Calculated properties

Ga4Al2N5P (space group Cm), at 2 GPa by DFT (r2SCAN) → longest distance from P to its first shell of neighbours 2.224 Å, change in volume -1.134 %
Ag₂In₅ (space group No. 12) by SevenNet-0 (machine-learned potential) (remark: doubtful: it relaxed to a cell whose proportions differ from the given one's by over 8%) → lowest optical phonon at the zone centre (negative if imaginary) 11.00 cm⁻¹